β-SbO₂ by r2SCAN meta-GGA => static dielectric constant 19.5 [measured: SbO2 (cervantite, Pna21): static permittivity = 10.1 (at 1.75-2 MHz)]
PtHf in #63, constrained to the TiPt lattice by OFR2 => density of states within about 0.2 eV of the Fermi level 0.567 states/eV per atom, mean Fermi velocity 3.886 10⁵ m/s
LaCd2SnGe in I4mm by r2SCAN meta-GGA => formation energy -0.41 eV/atom
SrO₄Cl₂ in #68 by HSE06+D3 => lowest optical phonon at the zone centre (negative if imaginary) 98.85 cm⁻¹
AlNb₂Ta in #123 by MS0 (remark: doubtful) => mean Fermi velocity 3.268 10⁵ m/s
TaAu₃SeTe₃ in #160 by MACE-MPA-0 (machine-learned potential) (remark: without LO-TO splitting) => highest zone-center phonon 223 cm-1
Pb₂HfGeO₈ in #35 by r2SCAN meta-GGA => electron effective mass 0.22 m_e
Ag₃Pt in #221, +2% uniaxial strain parallel to [001] by r2SCAN meta-GGA => density 12.90 g/cm³, mean distance to the nearest neighbour 2.842 Å, shortest distance from Pt to its first shell of neighbours 2.842 Å, longest distance from Pt to its first shell of neighbours 2.882 Å, mean transverse strain -0.785 %
HgCd₅STe₅ in #156 by DFT (PBEsol) => lowest optical phonon at the zone centre (negative if imaginary) 16.88 cm⁻¹
Ga₄Ta₄Sc₃Hf in #107 by r2SCAN meta-GGA => calculated band gap 0.00 eV
ordered Mg₀.₂Hg₀.₈S₀.₂Te₀.₈ in #119, (001) biaxial strain, ε = +1.5% by MACE-MPA-0 (machine-learned potential) => lowest optical phonon at the zone centre (negative if imaginary) 21.14 cm⁻¹
TiAg₂F₆ in #162 by LDA+U (remark: doubtful: it relaxed to a cell whose proportions differ from the given one's by over 8%) => calculated smallest direct gap 2.385 eV